{"formula": "Mg3BiSb", "sg": "P3m1", "xc": "r2SCAN+rVV10 shifted to the HSE06 gap", "refractive index at long wavelengths": 3.66, "electronic permittivity": 13.4, "refractive index at 589 nm": 4.63, "birefringence at long wavelengths": 0.240, "birefringence at 589 nm": 0.401, "onset of direct absorption at 1 per μm [eV]": 1.38}
{"formula": "(C2H6OS)(CH2Cl2)", "sg": "P-1", "xc": "r2SCAN+rVV10 shifted to the HSE06 gap", "refractive index at long wavelengths": 1.64, "electronic permittivity": 2.68, "refractive index at 589 nm": 1.65, "birefringence at long wavelengths": 0.128, "birefringence at 589 nm": 0.135, "Abbe number": 53}
{"formula": "Na2Co(HPO3)2", "sg": "P212121", "xc": "r2SCAN+U shifted to the HSE06 gap", "refractive index at long wavelengths": 1.61, "electronic permittivity": 2.60, "refractive index at 589 nm": 1.63, "birefringence at long wavelengths": 0.009, "birefringence at 589 nm": 0.009, "Abbe number": 59}
{"formula": "C8H22I6N2Pb", "sg": "P21/c", "xc": "r2SCAN+rVV10 shifted to the HSE06 gap", "refractive index at long wavelengths": 1.97, "electronic permittivity": 3.89, "refractive index at 589 nm": 2.08, "birefringence at long wavelengths": 0.112, "birefringence at 589 nm": 0.117, "Abbe number": 10}
{"formula": "K2BePo2", "sg": "Ibam", "xc": "r2SCAN+rVV10 shifted to the HSE06 gap", "refractive index at long wavelengths": 2.34, "electronic permittivity": 5.49, "refractive index at 589 nm": 2.57, "birefringence at long wavelengths": 0.135, "birefringence at 589 nm": 0.165, "onset of direct absorption at 1 per μm [eV]": 2.52}
{"formula": "Na3PuV2Se6", "sg": "C2/m", "xc": "r2SCAN shifted to the HSE06 gap", "refractive index at long wavelengths": 3.42, "electronic permittivity": 11.7, "birefringence at long wavelengths": 1.280, "birefringence at 589 nm": 1.837, "onset of direct absorption at 1 per μm [eV]": 1.10, "calculated onset above band gap [eV]": 0.08}
{"formula": "CsRbNaBi", "sg": "P63mc", "xc": "r2SCAN+rVV10 shifted to the HSE06 gap", "refractive index at long wavelengths": 2.80, "electronic permittivity": 7.84, "refractive index at 589 nm": 3.11, "birefringence at long wavelengths": 0.182, "birefringence at 589 nm": 0.227, "onset of direct absorption at 1 per μm [eV]": 0.75}
{"formula": "Rb2Nd2ZrSe6", "sg": "C2/m", "xc": "r2SCAN+rVV10 shifted to the HSE06 gap", "refractive index at long wavelengths": 2.38, "electronic permittivity": 5.66, "refractive index at 589 nm": 2.63, "birefringence at long wavelengths": 0.220, "birefringence at 589 nm": 0.358, "onset of direct absorption at 1 per μm [eV]": 2.88}
{"formula": "Au3TaTe4", "sg": "P-43m", "xc": "r2SCAN+rVV10 shifted to the HSE06 gap", "refractive index at long wavelengths": 3.18, "electronic permittivity": 10.1, "refractive index at 589 nm": 4.69, "onset of direct absorption at 1 per μm [eV]": 2.06, "calculated onset above band gap [eV]": 0.31, "onset of direct absorption at 10 per μm [eV]": 2.11}
{"formula": "PbRhTeO6", "sg": "P-31c", "xc": "r2SCAN shifted to the HSE06 gap", "refractive index at long wavelengths": 2.55, "electronic permittivity": 6.52, "refractive index at 589 nm": 2.37, "birefringence at long wavelengths": 0.290, "birefringence at 589 nm": 0.776, "onset of direct absorption at 1 per μm [eV]": 1.34}
{"formula": "PTeCl9", "sg": "Ima2", "xc": "r2SCAN+rVV10 shifted to the HSE06 gap", "refractive index at long wavelengths": 2.03, "electronic permittivity": 4.10, "refractive index at 589 nm": 2.15, "birefringence at long wavelengths": 0.044, "birefringence at 589 nm": 0.094, "Abbe number": 9.6}
{"formula": "SnGeSe2", "sg": "R3m", "xc": "r2SCAN+rVV10 shifted to the HSE06 gap", "refractive index at long wavelengths": 3.81, "electronic permittivity": 14.5, "refractive index at 589 nm": 4.25, "birefringence at long wavelengths": 0.122, "birefringence at 589 nm": 0.699, "onset of direct absorption at 1 per μm [eV]": 1.40}
{"formula": "C3H7N3O3S", "sg": "P21/c", "xc": "r2SCAN+rVV10 shifted to the HSE06 gap", "refractive index at long wavelengths": 1.61, "electronic permittivity": 2.58, "refractive index at 589 nm": 1.62, "birefringence at long wavelengths": 0.102, "birefringence at 589 nm": 0.106, "Abbe number": 60}
{"formula": "MgZnTe2", "sg": "P-4m2", "xc": "r2SCAN+rVV10 shifted to the HSE06 gap", "refractive index at long wavelengths": 2.49, "electronic permittivity": 6.18, "refractive index at 589 nm": 2.69, "birefringence at long wavelengths": 0.010, "birefringence at 589 nm": 0.015, "onset of direct absorption at 1 per μm [eV]": 2.59}
{"formula": "TmFeO3 (thulium orthoferrite)", "sg": "Pnma", "xc": "r2SCAN+U shifted to the HSE06 gap", "refractive index at long wavelengths": 2.16, "electronic permittivity": 4.69, "refractive index at 589 nm": 2.24, "birefringence at long wavelengths": 0.053, "birefringence at 589 nm": 0.062, "Abbe number": 19}
{"formula": "CaFe4O6", "sg": "Cmcm", "xc": "r2SCAN+U shifted to the HSE06 gap", "refractive index at long wavelengths": 2.34, "electronic permittivity": 5.46, "refractive index at 589 nm": 2.27, "birefringence at long wavelengths": 0.130, "birefringence at 589 nm": 0.480, "onset of direct absorption at 1 per μm [eV]": 1.47}
{"formula": "Ca3BiSb", "sg": "Pmmn", "xc": "r2SCAN+rVV10 shifted to the HSE06 gap", "refractive index at long wavelengths": 3.10, "electronic permittivity": 9.59, "refractive index at 589 nm": 4.19, "birefringence at long wavelengths": 0.120, "birefringence at 589 nm": 0.224, "onset of direct absorption at 1 per μm [eV]": 1.77}
{"formula": "RbW2MoO8", "sg": "P-3m1", "xc": "r2SCAN+U shifted to the HSE06 gap", "refractive index at long wavelengths": 1.94, "electronic permittivity": 3.75, "refractive index at 589 nm": 2.03, "birefringence at long wavelengths": 0.004, "birefringence at 589 nm": 0.027, "Abbe number": 11}
{"formula": "As2S5 (diarsenic pentasulfide)", "sg": "C2/c", "experiment": "As2S5 (amorphous): refractive index 2.2 (at 633 nm)", "xc": "r2SCAN+rVV10 shifted to the HSE06 gap", "refractive index at long wavelengths": 2.66, "electronic permittivity": 7.06, "refractive index at 589 nm": 3.03, "birefringence at long wavelengths": 0.690, "birefringence at 589 nm": 1.068, "onset of direct absorption at 1 per μm [eV]": 2.30}
{"formula": "K2TiPoS2", "sg": "Cmcm", "xc": "r2SCAN+rVV10 shifted to the HSE06 gap", "refractive index at long wavelengths": 2.60, "electronic permittivity": 6.75, "refractive index at 589 nm": 3.36, "birefringence at long wavelengths": 0.417, "birefringence at 589 nm": 1.920, "onset of direct absorption at 1 per μm [eV]": 1.78}
{"formula": "C7H16N6O3", "sg": "P-1", "xc": "r2SCAN+rVV10 shifted to the HSE06 gap", "refractive index at long wavelengths": 1.72, "electronic permittivity": 2.96, "refractive index at 589 nm": 1.76, "birefringence at long wavelengths": 0.383, "birefringence at 589 nm": 0.447, "Abbe number": 21}
{"formula": "RbMnAuS2", "sg": "Cmme", "xc": "r2SCAN+rVV10 shifted to the HSE06 gap", "refractive index at long wavelengths": 2.40, "electronic permittivity": 5.74, "refractive index at 589 nm": 2.62, "birefringence at long wavelengths": 0.273, "birefringence at 589 nm": 0.502, "onset of direct absorption at 1 per μm [eV]": 2.50}
{"formula": "AmV(PO4)2", "sg": "C2/m", "xc": "r2SCAN+U shifted to the HSE06 gap", "refractive index at long wavelengths": 1.80, "electronic permittivity": 3.23, "refractive index at 589 nm": 1.84, "birefringence at long wavelengths": 0.065, "birefringence at 589 nm": 0.074, "onset of direct absorption at 1 per μm [eV]": 2.69}
{"formula": "WCl6 (tungsten(VI) chloride)", "sg": "P-3m1", "xc": "r2SCAN+rVV10 shifted to the HSE06 gap", "refractive index at long wavelengths": 2.35, "electronic permittivity": 5.52, "refractive index at 589 nm": 2.68, "birefringence at long wavelengths": 0.091, "birefringence at 589 nm": 0.204, "onset of direct absorption at 1 per μm [eV]": 2.71}
{"formula": "C20H44N4NiO4P2S4", "sg": "P-1", "xc": "r2SCAN+rVV10 shifted to the HSE06 gap", "refractive index at long wavelengths": 1.63, "electronic permittivity": 2.64, "refractive index at 589 nm": 1.65, "birefringence at long wavelengths": 0.145, "birefringence at 589 nm": 0.163, "Abbe number": 40}
{"formula": "ordered Sr0.5Ca0.5IBr", "sg": "C2/m", "xc": "r2SCAN+rVV10 shifted to the HSE06 gap", "refractive index at long wavelengths": 1.82, "electronic permittivity": 3.32, "refractive index at 589 nm": 1.86, "birefringence at long wavelengths": 0.029, "birefringence at 589 nm": 0.032, "Abbe number": 28}
{"formula": "K2SrBe2Cl8", "sg": "R-3m", "xc": "r2SCAN shifted to the HSE06 gap", "refractive index at long wavelengths": 1.66, "electronic permittivity": 2.77, "refractive index at 589 nm": 1.68, "birefringence at long wavelengths": 0.013, "birefringence at 589 nm": 0.013, "Abbe number": 52}
{"formula": "Mg2ZrSnO6", "sg": "R3", "xc": "r2SCAN shifted to the HSE06 gap", "refractive index at long wavelengths": 1.90, "electronic permittivity": 3.60, "refractive index at 589 nm": 1.93, "birefringence at long wavelengths": 0.036, "birefringence at 589 nm": 0.039, "Abbe number": 43}
{"formula": "C16H21NO2", "sg": "P21", "xc": "r2SCAN+rVV10 shifted to the HSE06 gap", "refractive index at long wavelengths": 1.67, "electronic permittivity": 2.78, "refractive index at 589 nm": 1.69, "birefringence at long wavelengths": 0.138, "birefringence at 589 nm": 0.152, "Abbe number": 40}
{"formula": "TiHSeCl", "sg": "R3m", "xc": "r2SCAN+rVV10 shifted to the HSE06 gap", "refractive index at long wavelengths": 2.97, "electronic permittivity": 8.83, "refractive index at 589 nm": 3.54, "birefringence at long wavelengths": 0.475, "birefringence at 589 nm": 0.905, "onset of direct absorption at 1 per μm [eV]": 2.27}
{"formula": "LiCuMnO4", "sg": "Imma", "xc": "r2SCAN+U shifted to the HSE06 gap", "refractive index at long wavelengths": 2.47, "electronic permittivity": 6.12, "refractive index at 589 nm": 2.77, "birefringence at long wavelengths": 0.036, "birefringence at 589 nm": 0.037, "onset of direct absorption at 1 per μm [eV]": 2.34}
{"formula": "AcRh(BO3)2", "sg": "R-3", "xc": "r2SCAN shifted to the HSE06 gap", "refractive index at long wavelengths": 1.95, "electronic permittivity": 3.81, "refractive index at 589 nm": 2.00, "birefringence at long wavelengths": 0.131, "birefringence at 589 nm": 0.153, "Abbe number": 28}